Calculated properties

formula & functional & result \\
\hline
ScRh$_3$(100) on CaO(100) & r2SCAN+rVV10 & shortest distance across 2.29 Å; interface dipole 2.35 eV \\
Pnma Cr3C(001) on P21/c HfO2(10-1) & r2SCAN+rVV10 & shortest distance across 1.98 Å; interface dipole 0.874 eV \\
Ru(10-10) on InF$_3$(10-14) & r2SCAN+rVV10 & shortest distance across 2.01 Å; interface dipole -2.45 eV \\
hexagonal La(0001) on Li$_3$Sb(110) & r2SCAN+rVV10 & shortest distance across 3.12 Å; interface dipole -0.183 eV \\
VH$_2$(111) on AlN(0001)A, fit 3 & r2SCAN+rVV10 & shortest distance across 1.74 Å; interface dipole 1.98 eV \\
In(101) on SnF$_4$(001) & r2SCAN+rVV10 & shortest distance across 2.37 Å; interface dipole -3.07 eV \\
I4/mmm In(001) on P21/c HfO2(10-1), fit 4 & r2SCAN+rVV10 & shortest distance across 2.19 Å; interface dipole 0.349 eV \\
P4/nmm HfSiS(001) on Fm-3m BaS(100) & r2SCAN+rVV10 & shortest distance across 3.30 Å; interface dipole 0.572 eV \\
Sr$_2$Nb$_5$O$_9$(001) on NaBr(100), fit 2 & r2SCAN+rVV10 & shortest distance across 2.67 Å; interface dipole -0.254 eV \\
cubic CuI(110) on Cu$_2$O(110) & r2SCAN+rVV10 & shortest distance across 1.94 Å \\
Pm-3m LaZn(110) on R-3m Cs2O(0001) & r2SCAN+rVV10 & shortest distance across 3.90 Å; interface dipole 1.48 eV \\
PtSe$_2$(0001) on Na$_2$Te(111) & r2SCAN+rVV10 & shortest distance across 2.93 Å; interface dipole 0.895 eV \\
TiN(100) on SrS$_2$(001) & r2SCAN+rVV10 & shortest distance across 2.34 Å; interface dipole -3.24 eV \\
ThSe(100) on BAs(100) & r2SCAN+rVV10 & shortest distance across 2.48 Å \\
Pm-3m VTc(100) on Fd-3m ZnGa2O4(100), fit 2 & r2SCAN+rVV10 & shortest distance across 1.86 Å; interface dipole -1.70 eV \\
MoC(11-20) on AlN(11-20) & r2SCAN+rVV10 & shortest distance across 1.61 Å; interface dipole 1.06 eV \\